Relaxed structures from a DFT study of TiCpCl3 adsorbed on Si/Ti-terminated Ti5Si3(0001)

They can include metastable forms and reference structures, such as a clean host or a free molecule. Learned potentials proposed many of the starting structures, and made any amorphous part.

A slab (C5Cl3H5Si36Ti55, net moment 2.3 μB), relaxed in rev-vdW-DF2 with the first 48 atoms held:
104
Lattice="12.894 0 0 -6.447 11.1665 0 0 0 27.5" pbc="T T F"
Si 6.447 0.807 6
Si 2.525 1.458 6
Si 10.369 1.458 6
Ti 0 1.858 6
Ti 4.838 2.793 6
Ti 8.056 2.793 6
Si 0 4.529 6
Si 3.922 5.18 6
Si 8.972 5.18 6
Ti 6.447 5.58 6
Ti -1.609 6.515 6
Ti 1.609 6.515 6
Si 6.447 8.251 6
Si -2.525 8.902 6
Si 2.525 8.902 6
Ti 0 9.303 6
Ti -4.838 10.237 6
Ti 4.838 10.237 6
Ti 4.298 0 7.276
Ti 8.596 0 7.276
Ti -2.149 3.722 7.276
Ti 2.149 3.722 7.276
Ti -4.298 7.444 7.276
Ti 4.298 7.444 7.276
Ti 1.609 0.929 8.552
Ti 11.285 0.929 8.552
Ti 6.447 1.864 8.552
Si 3.922 2.264 8.552
Si 8.972 2.264 8.552
Si 0 2.915 8.552
Ti 4.838 4.651 8.552
Ti 8.056 4.651 8.552
Ti 0 5.586 8.552
Si -2.525 5.987 8.552
Si 2.525 5.987 8.552
Si 6.447 6.637 8.552
Ti -1.609 8.373 8.552
Ti 1.609 8.373 8.552
Ti 6.447 9.308 8.552
Si -3.922 9.709 8.552
Si 3.922 9.709 8.552
Si 0 10.36 8.552
Ti 4.298 0 9.829
Ti 8.596 0 9.829
Ti -2.149 3.722 9.829
Ti 2.149 3.722 9.829
Ti -4.298 7.444 9.829
Ti 4.298 7.444 9.829
Ti -0.003 1.82 11.031
Ti 8.013 2.811 11.048
Ti 6.441 5.536 11.048
Ti -4.871 10.254 11.03
Si 6.448 0.778 11.076
Ti 4.867 2.81 11.078
Si 0 4.473 11.124
Si 3.897 5.196 11.076
Si 8.983 5.186 11.053
Ti -1.588 6.528 11.1
Ti 1.576 6.525 11.087
Si -2.573 8.93 11.123
Si 2.55 8.916 11.098
Ti -0.008 9.27 11.089
Ti 4.856 10.249 11.088
Si 2.552 1.473 11.163
Si 10.333 1.48 11.161
Si 6.448 8.211 11.16
Ti 4.349 0.028 12.532
Ti 2.199 3.752 12.531
Ti 10.691 3.786 12.517
Ti 4.271 7.426 12.534
Ti 8.623 7.366 12.517
Ti 2.118 11.153 12.535
Ti 8.045 4.645 13.437
Ti 6.446 1.836 13.466
Si -0.001 2.951 13.491
Ti 4.814 4.663 13.465
Ti -0.002 5.586 13.484
Ti -1.612 8.371 13.485
Ti 1.623 8.38 13.479
Si -3.892 9.689 13.491
Ti 11.319 0.92 13.615
Si 8.927 2.28 13.591
Si 6.437 6.59 13.592
Ti 6.456 9.343 13.616
Ti 1.552 0.896 13.654
Si 3.958 2.285 13.667
Si 2.482 6.013 13.719
Si 3.925 9.711 13.666
Si 0.001 10.307 13.72
Si -2.483 6.011 13.764
Cl 11.06 1.516 15.905
Cl 6.824 8.811 15.907
Cl 1.646 0.95 16.092
Ti 6.08 10.953 16.556
H 9.999 0.025 18.236
H 4.744 8.774 18.209
C 5.231 9.728 18.402
C 4.606 10.995 18.416
C 6.621 9.922 18.646
C 12.056 0.811 18.658
H -0.993 1.885 18.698
H 7.378 9.143 18.677
C 0.4 0.141 18.811
H 1.363 0.613 18.985

A slab (C5Cl3H5Si36Ti55, net moment 2.3 μB), relaxed in rev-vdW-DF2 with the first 48 atoms held:
104
Lattice="12.894 0 0 -6.447 11.1665 0 0 0 27.5" pbc="T T F"
Si 6.447 0.807 6
Si 2.525 1.458 6
Si 10.369 1.458 6
Ti 0 1.858 6
Ti 4.838 2.793 6
Ti 8.056 2.793 6
Si 0 4.529 6
Si 3.922 5.18 6
Si 8.972 5.18 6
Ti 6.447 5.58 6
Ti -1.609 6.515 6
Ti 1.609 6.515 6
Si 6.447 8.251 6
Si -2.525 8.902 6
Si 2.525 8.902 6
Ti 0 9.303 6
Ti -4.838 10.237 6
Ti 4.838 10.237 6
Ti 4.298 0 7.276
Ti 8.596 0 7.276
Ti -2.149 3.722 7.276
Ti 2.149 3.722 7.276
Ti -4.298 7.444 7.276
Ti 4.298 7.444 7.276
Ti 1.609 0.929 8.552
Ti 11.285 0.929 8.552
Ti 6.447 1.864 8.552
Si 3.922 2.264 8.552
Si 8.972 2.264 8.552
Si 0 2.915 8.552
Ti 4.838 4.651 8.552
Ti 8.056 4.651 8.552
Ti 0 5.586 8.552
Si -2.525 5.987 8.552
Si 2.525 5.987 8.552
Si 6.447 6.637 8.552
Ti -1.609 8.373 8.552
Ti 1.609 8.373 8.552
Ti 6.447 9.308 8.552
Si -3.922 9.709 8.552
Si 3.922 9.709 8.552
Si 0 10.36 8.552
Ti 4.298 0 9.829
Ti 8.596 0 9.829
Ti -2.149 3.722 9.829
Ti 2.149 3.722 9.829
Ti -4.298 7.444 9.829
Ti 4.298 7.444 9.829
Ti -0.003 1.82 11.031
Ti 8.013 2.811 11.047
Ti 6.441 5.536 11.048
Ti -4.871 10.254 11.03
Si 6.448 0.778 11.076
Ti 4.867 2.811 11.078
Si 0 4.474 11.124
Si 3.897 5.196 11.076
Si 8.983 5.186 11.053
Ti -1.588 6.528 11.1
Ti 1.576 6.525 11.087
Si -2.573 8.93 11.123
Si 2.55 8.916 11.099
Ti -0.008 9.27 11.089
Ti 4.857 10.249 11.088
Si 2.552 1.473 11.163
Si 10.333 1.48 11.161
Si 6.448 8.211 11.16
Ti 4.35 0.028 12.531
Ti 2.199 3.752 12.531
Ti 10.691 3.786 12.517
Ti 4.272 7.425 12.534
Ti 8.623 7.366 12.517
Ti 2.118 11.153 12.535
Ti 8.045 4.645 13.437
Ti 6.446 1.837 13.466
Si -0.002 2.951 13.492
Ti 4.815 4.663 13.465
Ti -0.002 5.586 13.484
Ti -1.612 8.371 13.485
Ti 1.623 8.38 13.479
Si -3.892 9.689 13.491
Ti 11.318 0.92 13.616
Si 8.927 2.28 13.591
Si 6.437 6.591 13.593
Ti 6.457 9.343 13.616
Ti 1.553 0.896 13.653
Si 3.958 2.285 13.666
Si 2.482 6.013 13.719
Si 3.925 9.711 13.664
Si 0.001 10.308 13.72
Si -2.483 6.011 13.764
Cl 11.048 1.507 15.908
Cl 6.835 8.819 15.908
Cl 1.65 0.954 16.091
Ti 6.084 10.958 16.558
H 4.933 8.693 18.233
H 3.538 11 18.224
C 5.335 9.686 18.416
C 4.604 10.895 18.411
C 11.965 0.794 18.652
H 11.718 1.852 18.685
H 7.525 9.291 18.691
C 6.704 10.001 18.656
C 0.361 0.237 18.811
H 1.279 0.792 18.983

A slab (C5Cl3H5Si36Ti55, net moment 2.4 μB), relaxed in rev-vdW-DF2 with the first 48 atoms held:
104
Lattice="12.894 0 0 -6.447 11.1665 0 0 0 27.5" pbc="T T F"
Si 6.447 0.807 6
Si 2.525 1.458 6
Si 10.369 1.458 6
Ti 0 1.858 6
Ti 4.838 2.793 6
Ti 8.056 2.793 6
Si 0 4.529 6
Si 3.922 5.18 6
Si 8.972 5.18 6
Ti 6.447 5.58 6
Ti -1.609 6.515 6
Ti 1.609 6.515 6
Si 6.447 8.251 6
Si -2.525 8.902 6
Si 2.525 8.902 6
Ti 0 9.303 6
Ti -4.838 10.237 6
Ti 4.838 10.237 6
Ti 4.298 0 7.276
Ti 8.596 0 7.276
Ti -2.149 3.722 7.276
Ti 2.149 3.722 7.276
Ti -4.298 7.444 7.276
Ti 4.298 7.444 7.276
Ti 1.609 0.929 8.552
Ti 11.285 0.929 8.552
Ti 6.447 1.864 8.552
Si 3.922 2.264 8.552
Si 8.972 2.264 8.552
Si 0 2.915 8.552
Ti 4.838 4.651 8.552
Ti 8.056 4.651 8.552
Ti 0 5.586 8.552
Si -2.525 5.987 8.552
Si 2.525 5.987 8.552
Si 6.447 6.637 8.552
Ti -1.609 8.373 8.552
Ti 1.609 8.373 8.552
Ti 6.447 9.308 8.552
Si -3.922 9.709 8.552
Si 3.922 9.709 8.552
Si 0 10.36 8.552
Ti 4.298 0 9.829
Ti 8.596 0 9.829
Ti -2.149 3.722 9.829
Ti 2.149 3.722 9.829
Ti -4.298 7.444 9.829
Ti 4.298 7.444 9.829
Ti 4.864 2.809 11.038
Ti 8.03 2.808 11.038
Ti -1.573 6.544 11.047
Ti 1.571 6.544 11.046
Si 6.447 0.776 11.146
Si 2.566 1.482 11.114
Si 10.327 1.482 11.114
Ti 0 1.834 11.095
Si 0 4.515 11.06
Ti 6.447 5.541 11.077
Si 6.447 8.209 11.111
Si -2.551 8.918 11.076
Si 2.55 8.918 11.076
Ti 0 9.271 11.065
Ti -4.867 10.257 11.09
Ti 4.866 10.257 11.092
Si 3.884 5.2 11.171
Si 9.008 5.199 11.171
Ti -2.078 3.731 12.52
Ti 2.077 3.731 12.52
Ti -4.283 7.481 12.532
Ti 4.283 7.482 12.532
Ti -2.161 11.125 12.531
Ti 2.162 11.124 12.531
Ti 0 5.583 13.449
Ti 1.61 0.933 13.475
Ti 11.284 0.934 13.476
Si 3.906 2.253 13.53
Si 8.988 2.253 13.53
Ti -1.619 8.387 13.46
Ti 1.619 8.388 13.461
Ti 6.447 9.279 13.498
Ti 6.447 1.98 13.557
Si -2.479 6.02 13.59
Si 2.48 6.02 13.588
Si 6.447 6.625 13.62
Si 0 10.336 13.624
Ti 4.831 4.643 13.665
Ti 8.063 4.642 13.665
Si -3.964 9.735 13.72
Si 3.965 9.736 13.722
Si 0 2.866 13.753
H 6.447 0.918 15.391
Cl 4.202 4.706 15.951
Cl 8.69 4.704 15.952
C 6.446 1.68 16.201
Ti 6.446 4.02 16.457
H 4.264 1.876 16.662
H 8.627 1.877 16.667
C 5.295 2.01 16.98
C 7.596 2.011 16.982
Cl 6.446 5.737 17.961
C 5.732 2.583 18.193
C 7.155 2.583 18.194
H 5.096 3.008 18.964
H 7.789 3.008 18.968

A slab (C5Cl3H5Si36Ti55, net moment 2.6 μB), relaxed in rev-vdW-DF2 with the first 48 atoms held:
104
Lattice="12.894 0 0 -6.447 11.1665 0 0 0 27.5" pbc="T T F"
Si 6.447 0.807 6
Si 2.525 1.458 6
Si 10.369 1.458 6
Ti 0 1.858 6
Ti 4.838 2.793 6
Ti 8.056 2.793 6
Si 0 4.529 6
Si 3.922 5.18 6
Si 8.972 5.18 6
Ti 6.447 5.58 6
Ti -1.609 6.515 6
Ti 1.609 6.515 6
Si 6.447 8.251 6
Si -2.525 8.902 6
Si 2.525 8.902 6
Ti 0 9.303 6
Ti -4.838 10.237 6
Ti 4.838 10.237 6
Ti 4.298 0 7.276
Ti 8.596 0 7.276
Ti -2.149 3.722 7.276
Ti 2.149 3.722 7.276
Ti -4.298 7.444 7.276
Ti 4.298 7.444 7.276
Ti 1.609 0.929 8.552
Ti 11.285 0.929 8.552
Ti 6.447 1.864 8.552
Si 3.922 2.264 8.552
Si 8.972 2.264 8.552
Si 0 2.915 8.552
Ti 4.838 4.651 8.552
Ti 8.056 4.651 8.552
Ti 0 5.586 8.552
Si -2.525 5.987 8.552
Si 2.525 5.987 8.552
Si 6.447 6.637 8.552
Ti -1.609 8.373 8.552
Ti 1.609 8.373 8.552
Ti 6.447 9.308 8.552
Si -3.922 9.709 8.552
Si 3.922 9.709 8.552
Si 0 10.36 8.552
Ti 4.298 0 9.829
Ti 8.596 0 9.829
Ti -2.149 3.722 9.829
Ti 2.149 3.722 9.829
Ti -4.298 7.444 9.829
Ti 4.298 7.444 9.829
Ti 1.585 6.536 11.048
Ti 0.005 9.271 11.047
Si 6.443 0.758 11.106
Si 2.539 1.466 11.07
Si 10.329 1.474 11.09
Ti -0.011 1.818 11.068
Ti 4.851 2.801 11.078
Ti 8.016 2.803 11.073
Si 0.008 4.496 11.136
Si 3.878 5.2 11.105
Ti 6.436 5.54 11.075
Ti -1.558 6.545 11.094
Si 6.441 8.209 11.09
Si -2.551 8.926 11.135
Si 2.553 8.918 11.072
Ti -4.878 10.249 11.069
Ti 4.863 10.252 11.085
Si 9.001 5.197 11.156
Ti 4.259 0.025 12.527
Ti -2.132 3.698 12.516
Ti 2.15 3.678 12.528
Ti -4.312 7.47 12.517
Ti 4.286 7.467 12.531
Ti 2.165 11.144 12.53
Ti 1.57 8.352 13.417
Ti 1.624 0.937 13.457
Ti 11.259 0.924 13.469
Ti 6.449 1.887 13.456
Ti 4.855 4.642 13.457
Ti 6.43 9.286 13.469
Si 8.949 2.266 13.627
Si -2.488 6.008 13.583
Si 2.521 5.976 13.578
Si 6.437 6.614 13.631
Ti -1.676 8.422 13.643
Si -0.011 10.366 13.573
Si 3.961 2.287 13.702
Si -0.004 2.84 13.652
Ti 8.123 4.688 13.678
Ti 0.007 5.5 13.65
Si -3.988 9.742 13.652
Si 3.943 9.72 13.701
Cl 8.569 4.935 16.045
Cl 0.039 5.495 16.037
Cl -1.624 8.448 16.026
Ti -2.231 6.163 16.582
H 9.653 4.041 18.576
H -0.611 4.593 18.649
C -2.797 5.032 18.624
C -3.508 6.265 18.612
H 8.307 6.376 18.553
C -1.265 6.736 18.641
C -2.565 7.314 18.634
H -0.324 7.278 18.624
H -2.792 8.376 18.613
C -1.417 5.322 18.653
